First-principles data

* MoNiB₂ (molybdenum nickel boride), (001)-oriented film, about 13 Å thick (on the ordered crystal's own axes), with Pt for the outermost Ni: vdW-DF workfunction 4.73 eV
* V₂O₃ (vanadium oxide) in #12, (100) facet, 5.0 Å film: HSEsol workfunction 4.48 eV [observed: V2O3 (R-3c): work function 4.9 eV (photoemission spectroscopy)]